{"formula": "CsIrF6", "sg": "R-3m", "xc": "DFT-LDA", "density of electronic states g(E) within roughly 0.2 eV on either side of the Fermi level [states/eV per atom]": 0.951, "degree of spin polarisation around EF [%]": -99.99, "maximum atom-resolved spin moment [Bohr magnetons]": 0.861}
{"formula": "Y2BiS2", "sg": "I4/mmm", "xc": "r2SCAN meta-GGA", "density of electronic states g(E) within roughly 0.2 eV on either side of the Fermi level [states/eV per atom]": 0.434}